DFT results

HISS run on baddeleyite-type hafnium oxide, technetium substitutional on hafnium, N↑ − N↓ equivalent to 1 μB at q = +2 and 2 μB at q = +1 (remark: such values missed their lab check) finished: vertical luminescence energy for conduction-band electron capture, initial defect charge +2 = 4.32 eV, vertical optical ionization energy, electron to the conduction band, initial charge state +1 = 6.44 eV